- Cd₂SSe (#160), under biaxial strain of -1% in the (0001) plane: SevenNet-l3i5+D3(BJ) (machine-learned potential) volume 26.7 Å3/atom
- YGa₂AlN₄ (#6), under uniaxial strain of +1.6% in the [100] direction: HSE06@PBE calculated lowest direct bandgap 3.147 eV
- PbSnP₂ (#160), under biaxial strain of +4.5% in the (0001) plane: DFT-LDA strain energy Es 30.45 meV/atom, ⟨σ∥⟩ (tension positive) 3.242 GPa
- In₃GaAl₂N₆ (#156), under biaxial strain of +0.5% in the (101̄0) plane: DFT (r2SCAN) volume 13.2 Å3/atom